Crystal	Symmetry	Theory	Remark	Magnetic moment [μB/atom]
CsRb2Au3P2	R-3m	r2SCAN+rVV10	-	0.00
Pb2CuF6	I4/mmm	r²SCAN	-	0.11
LiVB4	P6/mmm	r²SCAN	-	0.00
AgAsTeO6	Imma	r²SCAN	-	0.00
Li3Sr4H12	Im-3m	r²SCAN	-	0.00
RbLiZn3S4	I-4m2	HSEsol	-	0.00
Ta5GaB2	I4/mcm	GGA-PBE	-	0.00
K4As2O7I2	C2	r²SCAN	-	0.00
Tb4Nb2O11	P1	GGA-PBE	4f moments left out	0.00
V4B3C2	Cmcm	GGA-PBE	-	0.00
CNCl	Pmmn	r²SCAN	-	0.00
Ti2Sn	P63/mmc	r²SCAN	-	0.00
P	Imma	GGA-PBE	-	0.00
Fe3VO6	C2	r2SCAN+U	-	0.00
Al3SbSe4	C2/m	r2SCAN+rVV10	-	0.00
Cs2MgMnF6	R-3m	r2SCAN+U	the magnetic order is undecided	0.00
Li2HfTaO4	I-4m2	r²SCAN	-	0.00
simple cubic Bi	Pm-3m	r2SCAN+rVV10	-	0.00
LiBiNi2O6	R3	r²SCAN	-	0.00
chalcopyrite-type LiPN2	-	r²SCAN	-	0.00
LiCu2PS4	Pc	r²SCAN	-	0.00
BPS4	I-4	r2SCANh	-	0.00
CsPtP	P2_1/c	r²SCAN	-	0.00
SrGa2As2	P2/m	r²SCAN	-	0.00
NbRhSb	F-43m	GGA-PBE	-	0.28
Pt2RhGe	Fmmm	r²SCAN	-	0.00
FeGa2Se4	I-4	r²SCAN	-	0.00
KScO2	R-3m	HSE	-	0.00
CsLiHgCl4	I-4	HSEsol	-	0.00
TaNb4Si3	I4/mcm	r²SCAN	-	0.00
LiCrS2	R-3m	r²SCAN	-	0.00
Ba3Ni2NbO9	R3m	r2SCAN+U	-	0.20